{"formula": "Ta3Re", "sg": "Immm, No. 71", "case": "H interstitial defect (H_{i})", "xc": "r²SCAN", "E_bind (single H interstitial) [eV]": 0.07, "ΔV on adding one H atom [Å³]": 2.9, "ΔM_tot of the cell on adding one H atom [μ_B]": 0.00}